First-principles data

LiTl(110) [Pm3̄m] on Ba₂ZnBi₂(010) [Ibam] by r2SCAN+rVV10 (remark: this method failed a lab check: work of separation) => work of separation 0.71 J/m^2
WGe₂ contact on InP(001) by DFT (r2SCAN) => interface energy E_int 1.20 J/m^2
monolayer PtTe2 on Nb2CS2 by r2SCAN+rVV10 => work of adhesion W_adh for rigid separation 0.345 J/m^2, interfacial separation d_int 3.285 angstrom, contact work function 5.823 eV, vacuum level change (sheet-covered minus bare surface) -0.916 eV
Se_Si at the PtSi(001)/Si(001) interface, areal density 0.84 × 10¹⁴ cm⁻² by hybrid DFT (HSE06) (remark: an idealized interface; the same calculation in r2SCAN failed its lab check) => energy on the substitutional site in the interior of Si relative to the main interface site 2.04 eV, energy at the substitutional site in the third Si atomic layer relative to the main interface site 0.44 eV, energy at the substitutional site in the second Si atomic layer relative to the main interface site -0.03 eV, E(Si site, 1st atomic layer of Si) − E(main interface site) 0.00 eV, energy change on moving from the main interface site to an interstitial site in the interface -0.12 eV, substitutional impurity energy on the silicon site in the bulk region of PtSi, referenced to the principal interface site 2.72 eV